Simulation summary

compound & symmetry & method & result \\
\hline
Ag$_2$KPO$_3$S & Cm, no. 8 & GAM & m$_e$* 0.35 m_e \\
Pd$_2$YLa & Pm, no. 6 & rVV10+U & volume per atom 24.6 Å³ per atom \\